transition-state theory on optB88-vdW//r2SCAN+rVV10 predicts that the reaction InCp → In* + C5H5* (InCp = (cyclopentadienyl)indium) on amorphous HfO₂ film surface with an areal OH density of 6.7/nm² (10 Pa gas pressure, 1.19 nm² cell) (remark: r2SCAN+rVV10 missed its lab check on sticking probabilities; one patch of a glass that a learned potential made; with estimated vibrations) has a log10(k/s⁻¹) from the adsorbed state at 250 °C of 6.7.